r2SCAN+rVV10//rev-vdW-DF2 gives HCHO adsorbed on Ir(111) precovered with 1.9 (EtCp) per nm² (1.61 nm² cell) (remark: the same calculation in rev-vdW-DF2 missed its lab check on clean surfaces; an adsorbed state may be short-lived; the clean surface's cell may differ in width) a change in E$_{ads}$ with respect to the pristine surface (positive = less strongly bound) of 0.07 eV. r2SCAN+rVV10//rev-vdW-DF2 predicts that Co(iPr-dad)2 adsorbed on Co/Si-terminated CoSi(100) precovered with 15.4 Si per nm² (1.56 nm² cell, iPr-dad: 1,4-diisopropyl-1,4-diazabutadiene) (remark: the same calculation in rev-vdW-DF2 missed its lab check on clean surfaces; the surface itself rearranges; an adsorbed state may be short-lived; the energy of spin polarization is rev-vdW-DF2's; the layer is metastable; the slab's lower magnetic state isn't used; it binds differently on the clean surface) has a change in E$_{ads}$ with respect to the pristine surface (positive = less strongly bound) of 0.27 eV. rev-vdW-DF2 gives AlCl3 on the Al-terminated (110) surface of Al3Ta precovered with 5.7 I/nm² (slab area 1.4 × 10⁻¹⁴ cm² per cell) (remark: this method missed its lab check on clean surfaces; it binds differently on the clean surface) a change in E$_{ads}$ with respect to the pristine surface (positive = less strongly bound) of 1.20 eV. r2SCAN+rVV10//rev-vdW-DF2 gives Al(CH3)2 adsorbed on Al-terminated RuAl(100) precovered with 14.9 F per nm² (1.07 nm² cell) (remark: the same calculation in rev-vdW-DF2 missed its lab check on clean surfaces; the surface itself rearranges; it binds differently on the clean surface) a change in E$_{ads}$ with respect to the pristine surface (positive = less strongly bound) of -1.95 eV. optB88-vdW//rev-vdW-DF2 gives the H$_2$O adsorbate on Rh(211) with an existing adlayer of 1.7 C5H4Me per nm² (slab cell with a surface area of 1.78 nm²) (remark: the same calculation in rev-vdW-DF2 missed its lab check on clean surfaces; the layer rearranges into a lower form than its reference; the clean surface's cell may differ in width) a change in E$_{ads}$ with respect to the pristine surface (positive = less strongly bound) of 0.10 eV. r2SCAN+rVV10//rev-vdW-DF2 predicts that CH$_3$CH$_2$O on acac-precovered Mo(110) (2.3 acac/nm²) (1.75 nm² cell, acac: acetylacetonate) (remark: the same calculation in rev-vdW-DF2 missed its lab check on clean surfaces; the layer has a lower arrangement that the search missed; the clean surface's cell may differ in width) has a change in E$_{ads}$ with respect to the pristine surface (positive = less strongly bound) of 0.12 eV. rev-vdW-DF2 gives SiHI$_2$ on silicon-terminated tetragonal MoSi$_2$(112) with a pre-existing (CH$_3$)$_3$CN coverage of 2.4 per nm² (slab cell with a surface area of 1.65 nm²) (remark: this method missed its lab check on clean surfaces; an adsorbed state may be short-lived; the clean surface's cell may differ in width) a change in E$_{ads}$ with respect to the pristine surface (positive = less strongly bound) of 0.51 eV. r2SCAN+rVV10//rev-vdW-DF2 gives Ni(CH$_2$CHCH$_2$)$_2$ adsorbed on the Si-terminated NiSi$_2$(111) surface pre-covered by 15.6 Ni nm⁻² (slab cell with a surface area of 1.15 nm²) (remark: the same calculation in rev-vdW-DF2 missed its lab check on clean surfaces; an adsorbed state may be short-lived; it binds differently on the clean surface) a change in E$_{ads}$ with respect to the pristine surface (positive = less strongly bound) of 0.39 eV. RPBE//rev-vdW-DF2 gives SiH3SiH2 adsorbed on Si-terminated Mo3Si(110) precovered with 14.8 F per nm² (1.35 nm² cell) (remark: the same calculation in rev-vdW-DF2 missed its lab check on clean surfaces; the surface itself rearranges; the layer rearranges into a higher form than its reference, and a lower one may exist; an adsorbate has partly split; the layer has a lower arrangement that the search missed; may include a further rebuilding of the surface) a change in E$_{ads}$ with respect to the pristine surface (positive = less strongly bound) of 2.06 eV. rev-vdW-DF2 gives SiH$_3$SiHSiH$_3$ adsorbed on the CO-precovered Si-terminated CoSi$_2$(111) surface (3.6 CO/nm²) (slab cell with a surface area of 1.12 nm²) (remark: this method missed its lab check on clean surfaces; an adsorbed state may be short-lived; a bond is so stretched that an adsorbate may be little more than its pieces) a change in E$_{ads}$ with respect to the pristine surface (positive = less strongly bound) of 0.70 eV. r2SCAN+rVV10//rev-vdW-DF2 gives SiH2Cl2 adsorbed on Si-terminated TaSi2(10-12) precovered with 6.5 I per nm² (1.53 nm² cell) (remark: the same calculation in rev-vdW-DF2 missed its lab check on clean surfaces; the surface itself rearranges; an adsorbed state may be short-lived; it may split as it lands; the search may have missed a lower arrangement of the layer; it binds differently on the clean surface) a change in E$_{ads}$ with respect to the pristine surface (positive = less strongly bound) of 0.50 eV. optB88-vdW//rev-vdW-DF2 predicts that SiH$_3$N(CH$_3$)$_2$ adsorbed on the Si-terminated NbSi$_2$(10$\bar{1}$2) surface pre-covered by 5.2 I nm⁻² (slab cell with a surface area of 1.53 nm²) (remark: the same calculation in rev-vdW-DF2 missed its lab check on clean surfaces; an adsorbed state may be short-lived; it may split as it lands; it binds differently on the clean surface) has a change in E$_{ads}$ with respect to the pristine surface (positive = less strongly bound) of 0.74 eV. r2SCAN+rVV10//rev-vdW-DF2 gives SiHCl$_3$ adsorbed on the N(CH$_3$)$_2$-precovered, Si-terminated C54-TiSi$_2$(111) surface (3.7 N(CH$_3$)$_2$/nm²) (slab cell with a surface area of 1.36 nm²) (remark: the same calculation in rev-vdW-DF2 missed its lab check on clean surfaces; a pose with a barely broken bond is lower; an adsorbed state may be short-lived) a change in E$_{ads}$ with respect to the pristine surface (positive = less strongly bound) of -0.03 eV. optB88-vdW//rev-vdW-DF2 predicts that chd adsorbed on Ru(0001) precovered with 1.3 PhEt per nm² (1.59 nm² cell, PhEt: ethylbenzene, chd: 1,3-cyclohexadiene) (remark: the same calculation in rev-vdW-DF2 missed its lab check on clean surfaces; the clean surface's cell may differ in width) has a change in E$_{ads}$ with respect to the pristine surface (positive = less strongly bound) of 0.37 eV. RPBE//rev-vdW-DF2 predicts that SiH$_4$ adsorbed on CsCl-type RuSi(110), Ru/Si termination, O precoverage 13.4 nm⁻² (slab cell with a surface area of 0.97 nm²) (remark: the same calculation in rev-vdW-DF2 missed its lab check on clean surfaces; the surface itself rearranges; the layer rearranges into a lower form than its reference; it may split as it lands; an adsorbed state may be short-lived; may include a further rebuilding of the surface; it binds differently on the clean surface) has a change in E$_{ads}$ with respect to the pristine surface (positive = less strongly bound) of 1.09 eV. RPBE//rev-vdW-DF2 gives TiCl$_4$ adsorbed on the C$_2$H$_5$-precovered Al-terminated Al$_3$Ti(110) surface (5.7 C$_2$H$_5$/nm²) (slab cell with a surface area of 1.4 nm²) (remark: the same calculation in rev-vdW-DF2 missed its lab check on clean surfaces; it binds differently on the clean surface) a change in E$_{ads}$ with respect to the pristine surface (positive = less strongly bound) of 1.34 eV.